Calculated properties

SrAg2Zn9 [#166] by r²SCAN -> interband ε2 (3 eV) 15, interband ε2 (5 eV) 3.3
Ca3Ge5 [#189] by r²SCAN -> interband ε2 (3 eV) 14, interband ε2 (5 eV) 7.3
HgNi2Br6 [#162] by HSE -> calculated band gap 3.36 eV
TaRhCuGa [F-43m] by r²SCAN -> states at Fermi level with spin-orbit coupling 0.05 per eV per atom
La6BiAs3P2 [#12] by r2SCAN+rVV10 -> sunlight absorbed by an opaque piece 65 %, daylight through a 10 nm film 47 %, width of hyperbolic range 0.00 eV, mean interband ε2 from 800 to 2500 nm 9.7
CaLaSn [#129] by r²SCAN -> mean Bader basin volume (Ca) 16.7 Å³, mean Bader basin volume (La) 31.0 Å³, mean Bader basin volume (Sn) 52.1 Å³
PbP7 [#14] by r²SCAN -> field gradient Vzz (Pb) -22.0 ×10²¹ V/m², field gradient's asymmetry (Pb) 0.03
CaNpTcO6 [P-31c] by r²SCAN -> electron density of states mass 12 m_e, effective density of conduction states at 300 K 9.8e+20 per cm³, distance to the next conduction band of its spin 0.00 eV, distance to the conduction bottom of the other spin 0.04 eV, hole mass 2.5 m_e, hole density of states mass 2.4 m_e
Cs2ZnH4 [#62] by r2SCAN shifted to the HSE06 gap -> onset of direct absorption at 1 per μm 5.03 eV, calculated onset above band gap 0.07 eV, onset of direct absorption at 10 per μm 5.22 eV, direct absorption at 589 nm 0.00 per μm, efficiency of an ideal solar cell 0.5 μm thick by direct absorption 0.0 %
MnFeAlS4 [#91] by r²SCAN -> nearest neighbours (Mn–S) 2.34 Å, nearest neighbours (Al–S) 2.41 Å, nearest neighbours (Fe–S) 2.44 Å
Rb3OI [#194] by r2SCAN+rVV10 -> mean Bader charge (Rb) 0.77 e, mean Bader charge (O) -1.50 e, mean Bader charge (I) -0.82 e
Ag8SF6 [#148] by r²SCAN -> elastic constant (C11) 81.6 GPa, elastic constant (C12) 70.2 GPa, elastic constant (C13) 67.2 GPa, elastic constant (C33) 80.1 GPa, elastic constant (C44) 6.0 GPa, elastic constant (C14) -1.2 GPa
Er4(Te4O10)(SO4)4 [P-1] by r²SCAN -> nearest neighbours (S–O) 1.47 Å, nearest neighbours (Te–O) 1.81 Å, nearest neighbours (Er–O) 2.11 Å
Ta8O13(SO4)8 [R-3] by r²SCAN -> magnetisation 0.028 T
La2CuAu3Ga4 [#115] by r²SCAN -> nearest neighbours (Au–Ga) 2.55 Å, nearest neighbours (Cu–Ga) 2.55 Å, nearest neighbours (La–Au) 3.36 Å
Heusler Pd2HfSn [#225] by r²SCAN -> states at the Fermi level 0.38 per eV per atom